Calculated properties

According to r²SCAN on r²SCAN+rVV10 geometries, the reaction Ge-Se + NH3 → Ge-NH2 + H-Se of one molecule with one Ge-Se bond in a-GeSe2 (at the bond with the lowest TS energy found) (remark: barely checked against measurements; a learned potential made the glass; probably about 0.2 eV too low, to judge by coupled cluster on molecules; a higher saddle may lie on the way) has an activation barrier (from the molecule's lowest state beside the bond) of 0.78 eV. According to HSE06 + one-dimensional multiphonon theory, interstitial O in beta-Ga2O3 (C2/m) (net spin 1 μB at charge +1 and 0 μB at charge 0) (remark: other routes probably dominate; depends on where the coupling is taken; such values missed their lab check badly, and real capture can be far faster) has a direct multiphonon capture cross-section at 300 K (electron capture at charge +1) of 1.9e-15 cm², a direct multiphonon capture cross-section at 150 K (electron capture at charge +1) of 9.1e-16 cm², a direct multiphonon capture cross-section at 450 K (electron capture at charge +1) of 3.4e-15 cm², a direct multiphonon capture coefficient at 300 K (electron capture at charge +1) of 4.2e-08 cm³/s and an activation energy of the capture cross-section near 300 K (electron capture at charge +1) of 0.04 eV. At the ωB97M-V//ωB97X-D3(BJ) level, the gas-phase dissociative ionization e⁻ + CoCp(CO)(NCMe) → CoCp(CO) + MeCN⁺ + 2 e⁻ (NCMe: acetonitrile) (remark: not checked against measurements; the double hybrid and the other functionals disagree; a ground state's spin is unsure) shows a thermochemical threshold energy at 0 K of 12.23 eV. At the PBE0-D3(BJ) on r²SCAN+rVV10 geometries level, the reaction Hf-O + HBr → Hf-Br + H-O of one molecule with one Hf-O bond in a-Hf2Si2O5N2 (attack at the Hf of one HfO4N2 unit, 1.97 Å bond taken as typical, leaving O shared by 2 Hf with a bridging angle of 132°) (remark: a learned potential made the glass) shows a computed gap of the cell at Γ (before the molecule comes) of 4.96 eV. According to HSE06 on r²SCAN geometries, an O atom (bonded to 1 Ga and 2 Zn; to 1 Ga and 3 Zn without the defect; 2.91 Å from the defect) at an O vacancy (charge +2; the missing O was bonded to 4 Zn; nearest metals Zn at 1.9 Å, Zn at 2.0 Å, Zn at 2.3 Å, Zn at 2.4 Å and Ga at 2.9 Å) in a-Ga-Zn-O (cation ratio Ga:Zn = 1:5) (remark: such values missed their lab check; a learned potential made the glass) has a quadrupole coupling C_Q of ¹⁷O of 5.12 MHz. At the binary-encounter-Bethe (BEB) theory on G0W0 levels//ωB97X-D3(BJ) level, gaseous ZrF(OH)3 (name: fluorotrihydroxozirconium) (remark: not checked against measurements) shows a total electron-impact ionization cross section at 12 eV of 0.0268 Å², a total electron-impact ionization cross section at 15 eV of 1.05 Å², a total electron-impact ionization cross section at 20 eV of 3.33 Å², a total electron-impact ionization cross section at 30 eV of 6.71 Å², a total electron-impact ionization cross section at 50 eV of 10.1 Å² and a total electron-impact ionization cross section at 70 eV of 11.3 Å². According to rev-vdW-DF2, the reaction HI* → H* + I* on Ru(0001) precovered with 2.5 acac per nm² (1.59 nm² cell, acac: acetylacetonate) (remark: this method missed its lab check on clean surfaces' barriers; the layer rearranges into a higher form than its reference, and a lower one may exist; a lower path, on which other bonds change too, may exist; the clean surface's value is doubtful; the saddle is mainly another motion than the bond's breaking; it binds differently on the clean surface; the clean surface's cell may differ in width) has an energy of the transition state less that on the clean surface, both relative to the gas of 0.76 eV. At the r2SCAN meta-GGA level, the complex formed by As on the Si site and Cl on the C site (As_Si–Cl_C) in 4H-silicon carbide (4H polytype, charge +2, Cs symmetry, atom: the defect's Cl, with 3 Si and 1 As as neighbours) shows a single-atom (Einstein) wavenumber (stiffest axis, with all other atoms held) of 304 cm-1, a single-atom (Einstein) wavenumber (middle axis, with all other atoms held) of 302 cm-1 and a single-atom (Einstein) wavenumber (softest axis, with all other atoms held) of 283 cm-1. At the RPBE + transition-state theory with a kT/h prefactor level, an unbroken C-O bond near the SiO2-on-4H-SiC(1-100) interface (0.4 Å into the amorphous SiO2 from interface 1, total charge 0, reaction: C-O + HF → C-F + H-O) (remark: one path at one site in one model; may include a change elsewhere in the stack; not checked against measurements) shows a log10 of the zero-point-corrected forward rate per second (at 125 °C) of -9.4, a log10 of the zero-point-corrected forward rate per second (at 400 °C) of 0.0, a log10 of the zero-point-corrected reverse rate per second (at 125 °C) of 3.8 and a log10 of the zero-point-corrected reverse rate per second (at 400 °C) of 7.7. According to HSE06 hybrid DFT, the complex formed by substitutional Bi and substitutional Pt (Bi_Si–Pt_Si) in silicon-I (charge 0, spin 1/2, about Cs symmetry, nucleus: Si with 3 Si at 2.34 Å and 1 Bi at 2.63 Å, 4.43 Å from the atom with the most spin) (remark: the ground state is unsure; the isotropic part lacks core polarization) has a principal ²⁹Si hyperfine value (smallest in size) of -8.10 MHz, a principal ²⁹Si hyperfine value (middle in size) of -9.10 MHz and a principal ²⁹Si hyperfine value (largest in size) of -30.6 MHz. At the r2SCAN meta-GGA level, P at the Σ9 (111)/(-1-15)[1-10] ATGB of fcc Cu (A = 1.00 nm² per solute) (remark: only its sign was checked against measurements) shows a Rice-Wang change in the work of separation per solute atom (negative if embrittling) (solute at its most stable site on either fracture surface) of -0.77 eV and a change in the work of separation per area (solute at its most stable site on either fracture surface) of -0.12 J/m². According to ωB97M-V//r²SCAN+rVV10, the reaction Hf* + 4 F* + 4 iPrOH(g) → Hf vacancy + Hf(OiPr)4(g) + 4 HF(g) at a top Hf atom (originally bonded to 6 F) on HfF4 surface with (100) orientation (1.52 nm² supercell) (remark: r2SCAN+rVV10 missed its lab check on which materials etch) has an overall reaction energy per atom removed of 5.32 eV. According to r²SCAN+rVV10, an adsorbed tungsten cluster of 3 atoms on clean NiAl(110) (lowest-energy geometry found, no chemical reaction with the support) (remark: this method missed its lab check) has a binding energy per atom against isolated adatoms (positive if bound) of 1.46 eV, an energy to detach one atom as an isolated adatom of 2.77 eV, an energy per atom relative to the bulk metal of 2.68 eV and a binding energy per atom against free atoms (positive if bound) of 5.67 eV. At the DFT (PBEsol) level, a single copper adatom on Al(111) whose surface layer is a quarter Si (remark: not checked against measurements; the adatom is metastable, as it's lower once it enters or rearranges the surface; it's partly embedded in the top layer; the added element's arrangement is assumed) shows a hopping diffusion barrier in the easiest direction of 0.458 eV and a barrier for exchange with a surface atom of 0.116 eV. According to transition-state theory with Eckart tunneling on PBE0-D3(BJ)//ωB97X-D3(BJ), the gas-phase activation of HBr by Rh(Me-amd)(CO)2 to give the oxidative addition product RhH(Me-amd)Br(CO)2 (Me-amd: N,N'-dimethylacetamidinate) (remark: the same calculation in ωB97M-V missed its lab check on rates; may be far slower at low pressure) has a log10 of the rate constant in cm³ molecule⁻¹ s⁻¹ (100 °C, high-pressure limit) of -18.1, a log10 of the rate constant in cm³ molecule⁻¹ s⁻¹ (200 °C, high-pressure limit) of -17.2, a log10 of the rate constant in cm³ molecule⁻¹ s⁻¹ (300 °C, high-pressure limit) of -16.5 and a log10 of the rate constant in cm³ molecule⁻¹ s⁻¹ (400 °C, high-pressure limit) of -16.1. At the LAK on r²SCAN geometries level, an O atom (bonded to 1 In and 2 Ga; 3.88 Å from the defect) at an O vacancy holding one H (charge -1; as H on metal; the missing O was bonded to 1 In and 2 Ga; nearest metals Ga at 1.7 Å, In at 1.8 Å, Ga at 2.2 Å, Ga at 3.2 Å and Ga at 3.3 Å) in a-In-Ga-O (cation ratio In:Ga = 1:5) (remark: such values missed their lab check; a learned potential made the glass; metals trap two of the electrons, and in HSE06 such forms are almost never as stable as charge +1) shows a quadrupole coupling C_Q of ¹⁷O of 5.59 MHz. According to r²SCAN + a Boltzmann size-effect model, LuAlSi (Cmcm, #63) ((101) single crystal, transport along [10-1], fully diffuse surface scattering (p = 0)) (remark: not checked against measurements; its bulk resistivity comes from a calculation that missed its lab check) has a square-wire resistivity at 295 K (5 nm wide) of 32.9 μΩ cm, a square-wire resistivity at 295 K (10 nm wide) of 23.6 μΩ cm and a square-wire resistivity at 295 K (20 nm wide) of 18.3 μΩ cm. At the PBE0-D3(BJ) on r²SCAN+rVV10 geometries level, one Ne atom in a-ZrSiO4 (at one cell's bottleneck, in a ring of 5 Zr and 5 O atoms, centred 1.6 Å from the nearest atom of the undisturbed glass, closest contact Ne to O 2.31 Å) (remark: not checked against measurements; a learned potential made the glass; bonds of the glass change) shows a barrier to permeation (highest point of the easiest path through the glass, relative to the free gas) of 1.02 eV and a barrier to diffusion (highest point of the easiest path through the glass, relative to the lowest site) of 1.09 eV. At the HSE06 hybrid DFT level, Cd on the Sn site (Cd_Sn) in rutile stannic oxide (charge -1, spin 1/2, about C2h symmetry, nucleus: Sn with 6 O at 2.01 to 2.08 Å, 3.63 Å from the atom with the most spin, mean of 4 alike) (remark: the isotropic part lacks core polarization) shows a principal ¹¹⁹Sn hyperfine value (smallest in size) of 69.8 MHz, a principal ¹¹⁹Sn hyperfine value (middle in size) of 74.0 MHz and a principal ¹¹⁹Sn hyperfine value (largest in size) of 74.6 MHz. At the ωB97X-D3(BJ) level, the metathesis reaction SiH2I2 + SiF4 → SiHFI2 + SiHF3 in the gas phase shows a Si-H distance (reacting bond in the first reactant) of 1.48 Å, a Si-H Mayer bond order (reacting bond in the first reactant) of 0.94, a Hirshfeld charge on the Si in the first reactant of 0.24 e, a Si-F distance (reacting bond in the second reactant) of 1.57 Å, a Si-F Mayer bond order (reacting bond in the second reactant) of 1.20 and a Hirshfeld charge on the Si in the second reactant of 0.69 e. According to optB88-vdW//rev-vdW-DF2, CpH adsorbed on Al/Cu-terminated η2-CuAl(001) (axes b < c < a) (remark: the same calculation in rev-vdW-DF2 missed its lab check) has an adsorption energy (negative if bound) of -1.73 eV and a formation energy (against CH4(g) and H2(g)) of 4.24 eV. According to binary-encounter-Bethe (BEB) theory on G0W0 levels//ωB97X-D3(BJ), gaseous TiCl3(acac) (name: (acetylacetonato)trichlorotitanium) (remark: not checked against measurements) has an electron-impact ionization rate coefficient (Maxwellian electrons, kT = 2 eV) of 6.1e-16 m³/s, an electron-impact ionization rate coefficient (Maxwellian electrons, kT = 3 eV) of 5.5e-15 m³/s, an electron-impact ionization rate coefficient (Maxwellian electrons, kT = 5 eV) of 3.7e-14 m³/s and an electron-impact ionization rate coefficient (Maxwellian electrons, kT = 10 eV) of 2e-13 m³/s. At the HSE06 hybrid DFT level, interstitial O near the interface of amorphous HfO2 on amorphous In3GaZn2O8 (5.1 Å into the amorphous HfO2 from interface 1, bonded to 3 Hf + 1 O at charge +2, bonded to 3 Hf at charge -2) (remark: one site in one model; a metastable level; includes a wider rearrangement of the stack; the defect moves or rebonds away from this site; this method missed its lab check) shows a transition level above valence band of amorphous In3GaZn2O8 (-1/-2) of 0.90 eV, a transition level below conduction band of amorphous In3GaZn2O8 (-1/-2) of 1.37 eV, a transition level above valence band of amorphous HfO2 (-1/-2) of 1.34 eV and a transition level below conduction band of amorphous HfO2 (-1/-2) of 4.21 eV. At the LAK on r²SCAN+rVV10 geometries level, chlorine-doped γ-InSe, R3m, with Cl substituting for 6.25% of the Se atoms (1.1×10²¹ /cm³) (layered bulk, periodic neutral impurities, site with 3 In neighbors in the layer's upper half (z), cell held at the host r2SCAN+rVV10 lattice, SOC neglected) (remark: the same calculation in HSE06 missed its lab check) shows a rise of the absorption edge (undoped host with as many electrons in rigid bands) of 0.850 eV, an optical effective mass (undoped host with as many electrons in rigid bands) of 0.416 m_e and a unscreened plasma energy (undoped host with as many electrons in rigid bands) of 1.88 eV. According to transition-state theory on r²SCAN+rVV10, the reaction B-O-H* + InMe3 → B-O-InMe2* + CH4 (next cycle's ligand exchange; following O-H* + BCl3 → O-BCl2* + HCl and then O-BCl2* + H2O → O-BCl(OH)* + HCl and then O-BCl(OH)* + H2O → O-B(OH)2* + HCl; the grafted B is bonded to one O of the surface) on (101) surface of α-cristobalite SiO2 with 4.9 Q³ silanols per nm² (cell area 1.63 nm²) (remark: this method missed its lab check on barriers) has a log10 of the rate of crossing the barrier in s⁻¹ (from the gas at 1 Torr, per free site, 100 °C) of 2.9, a log10 of the rate of crossing the barrier in s⁻¹ (from the gas at 1 Torr, per free site, 200 °C) of 2.2, a log10 of the rate of crossing the barrier in s⁻¹ (from the gas at 1 Torr, per free site, 300 °C) of 1.7, a log10 of the rate of crossing the barrier in s⁻¹ (from the gas at 1 Torr, per free site, 400 °C) of 1.4, a log10 of the rate constant of crossing the barrier in s⁻¹ (from the adsorbed state, 100 °C) of 5.2 and a log10 of the rate constant of crossing the barrier in s⁻¹ (from the adsorbed state, 200 °C) of 6.8. According to r²SCAN ΔSCF on HSE06 geometries, a Si atom (bonded to 1 C at 1.86 Å and 3 Si at 2.33 to 2.40 Å; bonded to the added C; 0.7 Å into the Si from the interface) at a Si dangling bond (backed by three Si, a model of the Pb1 centre) with added CH3 (charge 0; 0.5 Å into the amorphous SiO2 from the interface) in a stack of SiO2/Si(001) stack (remark: atoms' shifts narrowly missed their lab check; one small model of the interface; the frozen core made Si's shifts 12% too large in test molecules) has a core-level Si 2p binding-energy shift (relative to the same atom without the defect) of -0.15 eV. According to DD-PBE0 on HSE06 geometries, the complex formed by Se on the As site and the Ga vacancy (Se_As–V_Ga) in zincblende gallium(III) arsenide (charge -1, spin 1/2, about Cs symmetry, nucleus: Ga with 4 As at 2.43 to 2.48 Å, 2.43 Å from the atom with the most spin, mean of 2 alike) (remark: probably depends on the cell's size; rough, as it's sensitive to the k-mesh; the isotropic part lacks core polarization) has an isotropic ⁶⁹Ga hyperfine coupling a of -20.7 MHz and an axial ⁶⁹Ga hyperfine coupling b (A∥ = a + 2b) of 2.02 MHz. At the r²SCAN+rVV10 on rescaled PBEsol geometries level, adsorbed atomic C on the (111) surface of Co (Fm-3m) (unreconstructed, with the B step (close-packed, with a triangular microfacet), on the vicinal (332) surface with terraces 11.3 Å wide, one C per 7.3 Å of step, with C at the step, bonded to 1 Co of the terrace, 1 Co of the step's edge and 2 Co of the step's foot) shows a magnetic moment of C of 0.2 μB. According to ωB97M-V/SMD//B3LYP-D4, the Ge–H bond of the SiGe model cluster GeH2(SiH3)–H oxidized by aqueous H2O2 in the presence of HCl (one-step oxidation by 1 molar preassociated etchant with 3 added explicit waters) (remark: this method missed its lab check) has a Gibbs energy of the reactant complex relative to the separated reactants (25 °C) of 27.8 kJ/mol and a Gibbs energy of the product complex relative to the separated reactants (25 °C) of -348.9 kJ/mol. At the PBEsol on r²SCAN+rVV10 geometries level, a short-circuited Mo(110)/HfO2(001)/Mo(110) capacitor with a polar Pca2_1 film (8 cation planes thick, bcc Mo strained to fit the film, abrupt single-domain model, polarization counted from cubic fluorite, with 1 O added for each outermost cation at its top interface, at the top electrode) (remark: the same calculation in r2SCAN+rVV10 missed its lab check; includes any change in the interface's bonding) shows a change in the electron barrier on polarization switching (pointing away from the electrode minus toward it) of 0.34 eV. At the one-shot HSE06 on r²SCAN+rVV10 orbitals and geometries level, a vacuum-separated HfO2 (-111) slab containing 6 cation layers and constructed from the monoclinic structure (space group P21/c) (clean surfaces, 2 Y substituting for Hf and 1 O vacancy per 44 Å² cell, dopants in the central layers) (remark: not checked against measurements; the k-mesh can miss a band edge) shows an ionisation energy (face with the higher vacuum level) of 7.61 eV, an ionisation energy (face with the lower vacuum level) of 7.08 eV, an electron affinity (face with the higher vacuum level) of 2.97 eV, an electron affinity (face with the lower vacuum level) of 2.44 eV and a computed band gap (counting any surface states) of 4.65 eV. According to r²SCAN on HSE06 geometries, Cu on Zn's site next to Si on Zn's site in wurtzite ZnO (P63mc) (charge +2, spin 1/2, about C1 symmetry, nucleus: O with 1 Cu at 1.89 Å and 3 Zn at 1.95 to 2.03 Å, 1.89 Å from the atom with the most spin) (remark: in a test radical the isotropic part was over 25% off the all-electron value) has an isotropic ¹⁷O hyperfine coupling a of -18.4 MHz and an axial ¹⁷O hyperfine coupling b (A∥ = a + 2b) of -14.1 MHz.